Computed values

We ran SG4 on the (112̄0) facet of rhombohedral Ru (ruthenium) (R3̄m, rhombohedral) (6.7 Å film) and found that its density of states within about 0.2 eV of the Fermi level is 1.294 states/eV per atom.